At the RPBE//rev-vdW-DF2 level, SiH2I2 on the Co/Si-terminated (100) surface of CoSi at an initial PF3 coverage of 4.3 nm⁻² (slab area 1.17 × 10⁻¹⁴ cm² per cell) (remark: the same calculation in rev-vdW-DF2 missed its lab check on clean surfaces) shows an E_ads (negative if bound) of 0.28 eV. At the r²SCAN+rVV10//rev-vdW-DF2 level, Al(N(CH3)2)3 adsorbed on Al-terminated θ-CuAl2(001) precovered with 8.2 Cl per nm² (1.83 nm² cell) (remark: the same calculation in rev-vdW-DF2 missed its lab check on clean surfaces; the surface itself rearranges) shows an E_ads (negative if bound) of -0.71 eV.